MnPt5Sn (P4/mmm) was studied in r²SCAN, where its electronic density of states N(E_F) with SO coupling equals 0.50 per eV per atom.
Within r²SCAN, Rh4Sb3As (Pm, No. 6) is found to have an electronic density of states N(E_F) with SO coupling of 0.40 per eV per atom.